DFT results

Co2 Fe1, (001)-oriented slab, about 8 Å thick ({0001} on the underlying hexagonal axes) by WC => DOS near E_F (about ±0.2 eV) 1.048 states/eV per atom, spin polarization P close to the Fermi level -54.89 %, largest local magnetic moment (spin contribution) 2.692 μ_B
rhombohedral Bi1 Te3 Y1 [No. 160] by PBE+D3(BJ) => volume 33.2 A^3/atom
B4 MgSe, (11-20) slab, 4.2 Å film by DFT (r2SCAN) => surface energy 0.45 J/m²
tetragonal K3 Na1 Se2 [No. 115] by RPBE (remark: doubtful: it includes the strain energy of another functional's geometry) => excess enthalpy over a mechanical mixture of Fm-3m K2Se and Fm-3m Na2Se 32.12 meV atom⁻¹
Mo6InSe8 Chevrel phase, sulfur on the selenium site (3-fold site), 1 in 16 by SevenNet-l3i5 (machine-learned potential) => substitution energy E_sub -0.38 eV
luzonite-type InGa3P4 by DFT-PBEsol => D_calc 4.349 g/cm^3, average nearest-neighbor distance 2.389 angstrom, unit-cell parameter a 5.551 angstrom, average distance from In to its 4 nearest neighbors 2.502 angstrom, average distance from Ga to its 4 nearest neighbors 2.373 angstrom
monoclinic Al1 N4 Sc2 Y1 [No. 12] by PET-OMAD-S (machine-learned potential) => lowest optical-branch frequency at the BZ center (negative for an imaginary mode) -43.97 1/cm
BaSrTi2O6 [Fm-3m] by PET-OMAD-S+D3(BJ) (machine-learned potential) => volume 11.9 A^3/atom
monoclinic S1 Se3 Sn2 [No. 8] by r2SCAN+D3(BJ) => mean interlayer spacing ⟨d⟩ 6.170 angstrom
orthorhombic Al10 As12 Ga1 In1 [No. 38] by DFT-PBEsol (remark: doubtful) => static relative permittivity 12.2
orthorhombic PtSi [Pnma], (001) surface, 5.9 Å film by DFT-PBEsol => DOS near E_F (about ±0.2 eV) 0.546 states/eV per atom
tetragonal O4 Si1 Sn1 [No. 113], (1 0 0) slab, 6.8 Å film by DFT (r2SCAN) => theoretical E_g (direct) 2.761 eV